First-principles data

* Hf₄C₂SiGe (No. 187), neutral hafnium monovacancy (V(Hf)) (site 2 of 2), supercell size: 32 atoms, reference: pure elements: PET-MAD-S 1.6 (machine-learned potential) formation energy 4.06 eV
* Mg₄Au₅Al (No. 123), neutral gold monovacancy (V(Au)) (site 1 of 3), supercell size: 40 atoms, reference: pure elements: BEEF-vdW (remark: doubtful: it includes the strain energy of another functional's geometry) formation energy 1.14 eV